DFT results

[transition-state theory on optB88-vdW//r2SCAN+rVV10 (no better than guessing on published processes)] clean ruthenium (0001) versus OH-terminated amorphous InGaZnO4 (6.9 OH/nm²), initial uptake of bis(cyclopentadienyl)ruthenium with no inhibitor, precursor partial pressure 10 Pa (remark: r2SCAN+rVV10 missed its lab check on sticking probabilities; first steps on ideal surfaces, not a film's selectivity; one patch of a glass that a learned potential made; the slab has a lower form; this approach missed its lab check on selectivity; uptake on Ru(0001) may be too high): log10 of the relative uptake rate on Ru(0001) versus InGaZnO4 at 150 °C = 13.1, log10 of the relative uptake rate on Ru(0001) versus InGaZnO4 at 250 °C = 11.4, log10 of the relative uptake rate on Ru(0001) versus InGaZnO4 at 350 °C = 10.2